Calculated properties

- the reaction Al(CH3)Cl* → AlCl* + CH3* on Al/Ni-terminated NiAl(110): r²SCAN+rVV10//rev-vdW-DF2 (remark: this method puts whole depositions too far uphill) reaction energy (each species adsorbed separately) 0.43 eV
- a-InGaZnO (In:Ga:Zn = 1:4:1), Ga atom (neighbours O at 1.80, 1.83, 1.98 and 2.23 Å; nearest metal Zn at 2.62 Å; 1.98 Å from the defect) at an O vacancy (charge +1; the missing O was bonded to 1 Ga and 2 Zn; nearest metals Zn at 1.6 Å, Ga at 2.0 Å, Zn at 2.2 Å, Ga at 3.2 Å and In at 3.6 Å): HSE06 on r²SCAN geometries (remark: not checked against measurements; a learned potential made the glass; this method's Ga and In couplings were 30 to 70% too small in two measured radicals; the isotropic part lacks core polarization; this form is never the stable one in HSE06) isotropic ⁶⁹Ga hyperfine coupling 885 MHz, principal ⁶⁹Ga hyperfine value (smallest in size) 828 MHz, principal ⁶⁹Ga hyperfine value (middle in size) 831 MHz, principal ⁶⁹Ga hyperfine value (largest in size) 994 MHz
- SiOCH model surface of methylated a-SiO₂ (2.8 Si-CH₃/nm², 1.4 OH/nm²), reaction O-H* + Ru(EtCp)(NC4H4) → O-Ru(NC4H4)* + EtCpH (Ru(EtCp)(NC4H4) = (ethylcyclopentadienyl)(pyrrolyl)ruthenium), 1.45 nm² cell: optB88-vdW//r²SCAN+rVV10 (remark: not checked against measurements; one patch of a glass that a learned potential made; the slab may have a lower form) reaction energy (from the separated reactants to the adsorbed products) 0.05 eV, reaction energy (from the separated reactants to the separated products) 1.97 eV, desorption energy of the gaseous product 1.92 eV
- elementary step CHCHCCC* → CHCHC* + C2* on NiSi(111) with mixed Ni/Si termination: r²SCAN+rVV10//rev-vdW-DF2 (remark: not checked against measurements) reaction energy (each species adsorbed separately) -0.19 eV
- Ru(EtCp)2 adsorbed on chlorinated monoclinic HfO2(-111), with 2.3 terminal Cl and 6.9 bridging Cl per nm², coverage 0.76 per nm², intact: r²SCAN+rVV10 shortest nonbonded distance from adsorbate H to surface Cl 2.65 Å
- vacant O site near the boundary between non-crystalline Al₂O₃ and non-crystalline InGaZnO₄, 0.4 Å into the amorphous Al2O3 from interface 2, at a site bonded to 2 Al + 2 In: HSE06 (remark: one site in one model; one charge is only metastable; includes a wider rearrangement of the stack; not converged with the cell's size; an unsure charge correction; a lower structure may be missing; this method missed its lab check) transition level above valence band of amorphous InGaZnO4 (+2/+1) 4.07 eV, transition level below conduction band of amorphous InGaZnO4 (+2/+1) -1.45 eV, transition level above valence band of amorphous Al2O3 (+2/+1) 3.93 eV, transition level below conduction band of amorphous Al2O3 (+2/+1) 1.51 eV, transition level above valence band of amorphous InGaZnO4 (+2/0) 3.28 eV, transition level below conduction band of amorphous InGaZnO4 (+2/0) -0.66 eV
- Me-amd adsorbed on Al/Co-terminated CoAl(110), Me-amd: N,N'-dimethylacetamidinate: RPBE//rev-vdW-DF2 (remark: the same calculation in rev-vdW-DF2 missed its lab check) formation energy (against CH4(g), NH3(g) and H2(g)) 4.90 eV
- gaseous BiF3, name: bismuth trifluoride: ωB97X-D3(BJ) zero-point energy 0.145 eV
- loss of one H atom from adsorbed BHF to the Pt(111) surface, leaving BF* and H*: harmonic transition-state theory on r²SCAN+rVV10//rev-vdW-DF2 (remark: the same calculation in rev-vdW-DF2 missed its lab check on barriers; the saddle is mainly another motion than the bond's breaking) log10 of the forward rate constant in s⁻¹ (200 °C) 11.8, log10 of the forward rate constant in s⁻¹ (300 °C) 11.8, log10 of the forward rate constant in s⁻¹ (400 °C) 11.9, log10 of the backward rate constant in s⁻¹ (300 °C, per site at unit coverages) -2.0
- the reaction C2H4* → CH2CH* + H* on Si-terminated TiSi(210) (axes b < c < a): RPBE//rev-vdW-DF2 activation barrier from the adsorbed reactant 0.83 eV, energy of the transition state relative to the gas-phase reactant 0.83 eV
- one Ta atom on a free-standing 1H-MoSe₂ sheet with an O impurity on one Se site of the upper surface: RPBE on r²SCAN+rVV10 geometries (remark: not checked against measurements; the atom pulls one of the sheet's from its place; a trap on the path costs more to leave; leaving the opening costs more) barrier to pass through the sheet from where it lands (from above) 0.50 eV, barrier to pass through the sheet from where it lands (from below) 1.97 eV
- InP, tin substitutional on indium (Sn_In), charge +1, no free-carrier scattering, 1e20 defects/cm³: PBEsol (partly with r²SCAN force constants) + T-matrix and Boltzmann transport (remark: the same calculation in r2SCAN missed its lab check on dopants that give free carriers; the defect's scattering is probably a little low) mean phonon-defect scattering rate from the force-constant change alone (0.5 THz) 0.0045 ns⁻¹, mean phonon-defect scattering rate from the force-constant change alone (1 THz) 0.10 ns⁻¹, mean phonon-defect scattering rate from the force-constant change alone (1.5 THz) 2.4 ns⁻¹, mean phonon-defect scattering rate from the force-constant change alone (2 THz) 19 ns⁻¹, mean phonon-defect scattering rate from the force-constant change alone (3 THz) 8.7 ns⁻¹
- the gas-phase dissociative electron attachment e⁻ + MoMe(CO)2 → MoMe(CO)⁻ + CO: B2GP-PLYP-D3(BJ)//ωB97X-D3(BJ) (remark: not checked against measurements; a ground state's spin is unsure) thermochemical threshold energy at 0 K 1.27 eV
- the gas-phase reaction Hf(CH3)2Cp2 + SiCl(OSiH3)3 → Hf(CH3)Cp2Cl + Si(CH3)(OSiH3)3, second reactant: a molecular model of a chloride; surface modeled: silica: r²SCAN-D4//ωB97X-D3(BJ) (remark: not checked against measurements) reaction enthalpy at 298 K -114.8 kJ/mol
- initially bare Cu(111), then modified (added H: 6.1 per nm²), recoil ejection of H from the surface, kick along the outward normal to the H atom, which has 3 H-Cu bonds to the surface and is outermost, 0.66 nm² cell at 0 K, one trajectory after a recoil of 2.816 eV: r²SCAN molecular dynamics kinetic energy of the H along the normal (at 2.39 fs) 2.28 eV, kinetic energy of the H along the normal (at 5.28 fs) 1.26 eV, kinetic energy of the H along the normal (at 9.55 fs) 0.49 eV, kinetic energy of the H along the normal (at 14.9 fs) 0.25 eV
- gas-phase abstraction Ru(EtCp)(dmpd) + OH → Ru(cyclo[C(CHCH3)CHCHCHCH])(dmpd) + H2O, dmpd: 2,4-dimethylpentadienyl: collision theory for hard spheres 5 Å across (remark: not checked against measurements; no saddle was found, and the real rate may be far lower) log10 of an upper bound on the rate constant in cm³ molecule⁻¹ s⁻¹ (100 °C, high-pressure limit) -9.3, log10 of an upper bound on the rate constant in cm³ molecule⁻¹ s⁻¹ (200 °C, high-pressure limit) -9.2, log10 of an upper bound on the rate constant in cm³ molecule⁻¹ s⁻¹ (300 °C, high-pressure limit) -9.2, log10 of an upper bound on the rate constant in cm³ molecule⁻¹ s⁻¹ (400 °C, high-pressure limit) -9.1